Simulation summary

compound & symmetry & method & remark & highest-frequency Γ mode without LO–TO splitting [cm-1] \\
\hline
In5GaAs2Sb4 & P3m1 & r2SCAN & without LO-TO splitting & 240 \\